Computed values

At the RPBE//r2SCAN+rVV10 level, the reaction O-Mg(C5H5)* + NH3 → O-Mg(NH2)* + CpH (co-reactant's ligand exchange; following O-H* + MgCp2 → O-Mg(C5H5)* + CpH; the grafted Mg is bonded to one O and one OH of the surface) on hydroxylated α-cristobalite SiO2(101) with 4.9 single silanols per nm² (periodic surface cell, 1.63 nm²) (remark: r2SCAN+rVV10 missed its lab check on barriers) shows an activation barrier from the adsorbed state of 1.21 eV and a transition state energy with respect to the isolated reactants of 0.60 eV.
According to r2SCAN+rVV10, the etch step (*Si)2Si(OH)2 + H2O(g) → (*Si)Si(OH)3 + *SiH (H2O breaking the Si-Si back bond; once the site has reacted with 1 H2O) on Si(100)-(2×1):H with one H on each dimer atom (1.18 nm^2 surface supercell) (remark: this method missed its lab check on barriers) has an intrinsic activation energy (relative to the adsorbed reactant) of 1.32 eV, a TS energy relative to separated reactants of 0.82 eV and a transition-state energy relative to the final state, E_TS − E_FS of 1.73 eV.